Calculated properties

hexagonal TaMoSe4 [No. 187], ε_biax = +3% in the (0001) plane by DFT-LDA -> density of states within about 0.2 eV of the Fermi energy 0.434 states/eV per atom
orthorhombic HfZrCrN3 [No. 44], under 2 GPa by DFT (PBE) (remark: doubtful) -> density of states within about 0.2 eV of the Fermi energy 0.423 states/eV per atom
monoclinic ZrTi3Si2Ge2 [No. 6], ε_biax = +1.6% in the (010) plane by DFT-LDA -> density of states within about 0.2 eV of the Fermi energy 0.441 states/eV per atom
hexagonal Co4GeTi [No. 187] by optB86b-vdW -> density of states within about 0.2 eV of the Fermi energy 1.070 states/eV per atom, maximum local spin moment 0.000 μ_B
hexagonal SiC [No. 194] by revPBE -> density of states within about 0.2 eV of the Fermi energy 0.120 states/eV per atom
tetragonal AgSn2 [No. 139] by DFT (PBEsol) -> density of states within about 0.2 eV of the Fermi energy 0.389 states/eV per atom, mean carrier speed at the Fermi energy 9.800 10⁵ m/s
hexagonal ScNbSe4 [No. 187], ε_biax = -1.2% in the (0001) plane by PBE+D3(BJ) -> density of states within about 0.2 eV of the Fermi energy 0.977 states/eV per atom, half-trace of the in-plane stress tensor (compression negative) -1.655 GPa
AuAgSn8 [C222], -0.75% biaxial strain in the (001) plane by DFT (PBE) (remark: doubtful) -> density of states within about 0.2 eV of the Fermi energy 0.437 states/eV per atom
tetragonal MgHgS2 [No. 123] by revPBE+D3(BJ) -> density of states within about 0.2 eV of the Fermi energy 0.211 states/eV per atom, mean carrier speed at the Fermi energy 5.536 10⁵ m/s
trigonal Hf3Nb3C4 [No. 156] by DFT (PBEsol) -> density of states within about 0.2 eV of the Fermi energy 0.600 states/eV per atom
trigonal EuGeN2 [No. 156] by DFT (PBEsol) (remark: doubtful) -> density of states within about 0.2 eV of the Fermi energy 0.839 states/eV per atom, spin polarisation near the Fermi level 87.91 %
trigonal Zr2S3Te [No. 156] by PBE+D3(BJ) -> density of states within about 0.2 eV of the Fermi energy 0.501 states/eV per atom